Compound	Symmetry	System	Functional	Remark	Bulk modulus [GPa]
SrTe3	P-421m	-	DFT (PBEsol)	-	37
Rb2CuAuC4	P4/mmm	-	DFT (r2SCAN)	-	34
HgSnBi2	Pm-3m, No. 221	-	PET-OMat-S (machine-learned potential)	-	32
HfMnO4	P2_1/c, No. 14	-	MACE-MPA-0 (machine-learned potential)	-	167
TiNiPb	F-43m	on the lattice of TiPtPb	PET-OMat-S+D3(BJ) (machine-learned potential)	-	60
tau-MnAl	P4/mmm, No. 123	-	DFT (PBEsol)	-	146
Hf3Zr3GeSi2	P-62m, No. 189	-	DFT (r2SCAN)	-	136
Ni2Mn	P-3m1, No. 164	-	MEAM (force field)	not the ground state; doubtful	174
Y4ZrN5	I4/m, No. 87	-	PET-OMAD-S (machine-learned potential)	-	193
Mn2C	P63/mmc	on the lattice of Mn2N	HISS	-	291
Fe3Co2Pt	P-3m1, No. 164	-	MACE-MPA-0 (machine-learned potential)	-	212
Zr3NbGa2C2	P-3m1, No. 164	P-3m1-ordered, unlike-pair fraction 17%	MACE-MPA-0 (machine-learned potential)	-	126
Ta6GeSb	Pm-3, No. 200	-	MACE-MPA-0 (machine-learned potential)	-	224
Sr2NbO4	I4/mmm	-	hybrid DFT (HSE06)	-	145
MnFe2Co3	C2/m	-	MEAM (force field)	-	196
Lu2CuN3	Immm, No. 71	-	SevenNet-0 (machine-learned potential)	-	184
WCuAl	Imma, No. 74	-	MACE-MPA-0 (machine-learned potential)	-	216
V2Pt6B	Fm-3m	-	DFT (r2SCAN)	-	242
AuS	C2/m, No. 12	-	r2SCAN+D3(BJ)	-	32
VIr4Ni3	I4/mmm, No. 139	-	hybrid DFT (HSE06)	-	309
MgYRh2Sn2	P-3m1, No. 164	-	hybrid DFT (HSE06)	-	97
NbCoCu4	F-43m	-	MACE-MPA-0 (machine-learned potential)	-	176
Ta3Zn	Pm-3n	on the lattice of Ta3Au	DFT (PBEsol)	-	165
SnFI	Pnma, No. 62	-	rVV10	-	28
Cr2TiZr2N5	R3m, No. 160	-	MACE-MPA-0 (machine-learned potential)	-	231
Mg2BiSbO6	R-3, No. 148	-	MACE-MPA-0 (machine-learned potential)	-	139
HfSn2S2Se4	P3m1	-	rev-vdW-DF2	-	33
WMo2Ni	P4/mmm, No. 123	-	MACE-MPA-0 (machine-learned potential)	-	275
Cs2CuBrCl6	I4/mmm, No. 139	-	DFT (PBEsol)	-	16
NaLiNb2Te4	P-3m1, No. 164	-	DFT (PBEsol)	-	53
Al3AuO6	P-1, No. 2	-	MACE-MPA-0 (machine-learned potential)	-	166
YCoAlGa	Cmc21	-	DFT (r2SCAN)	-	98